TiNbSi2 in Pmc21, No. 26 by PET-OMat-S (machine-learned potential) → energy of formation -0.7 eV/atom
Y2GaTe in R-3m, No. 166, constrained to the La2GaTe lattice by WC → computed band gap 0.0 eV
V4C3 in Cmmm, No. 65 by GFN1-xTB (tight binding) (remark: without LO-TO splitting) → top optical phonon 534 cm-1
Ga3AlP2Sb2 in Cmm2, +4.5% uniaxial strain along [001] by rVV10+SOC → energy relative to the unstrained cell 11.11 meV/atom, uniaxial stress, positive in tension 3.191 GPa
Li3ClI2 in Imm2, No. 44 by AM05 → computed smallest direct gap 4.302 eV
Co2NiRu5 in I4/mmm, No. 139 by PBEsol → energy of formation 0.2 eV/atom
Sn2Ge3Si3 in Cmm2, No. 35 by PET-MAD-S 1.6 (machine-learned potential) → elastic Debye temperature 323.2 K
Bi4As2SeS3 in Cm by SevenNet-l3i5 (machine-learned potential) → volume 28 Å³/atom
Ga2B4As3Sb3 in P3m1, No. 156 by r2SCAN → mean electron mass 0.16 m_e
K2NaIrH6 in Fm-3m, No. 225 by AK13 → mean electron mass 0.79 m_e
Cd2VO4 in C2/m, No. 12 by PBEsol → net moment 0.1 μB/atom
CsKPdI4 in Pmmm, No. 47 by HISS → bulk modulus 8 GPa
KAuS2 in Pmmm by PET-OMat-S (machine-learned potential) (remark: without LO-TO splitting) → top optical phonon 318 cm-1
MgCd2Hg2S5 in R3m, No. 160 by AM05 → energy of formation -0.5 eV/atom
In2TaNbO8 in P2, No. 3, -0.75% (010) biaxial strain by PET-OMAD-S (machine-learned potential) → volume 12 Å³/atom
Mo3Rh2Co in P-6m2, No. 187 by r2SCAN → density of states within about 0.2 eV of the Fermi level 0.952 states/eV per atom, spin polarisation near the Fermi level -4.47 %, largest spin moment on one atom 1.288 μB